{"compound": "AlMe2Cl adsorbed on fluorinated hexagonal La2O3(0001), with 15.0 F per nm²", "system": "non-dissociative adsorption, θ = 0.83 nm⁻²", "method": "r2SCAN+rVV10", "remark": "one of several forms of this termination; the surface is metastable, as it has a lower form", "shortest bond from adsorbate Cl to surface La [Å]": 2.93, "shortest bond from adsorbate Al to surface F [Å]": 1.84, "largest change in Al-Cl bond length on adsorption [Å]": 0.124, "largest change in Al-C bond length on adsorption [Å]": 0.014}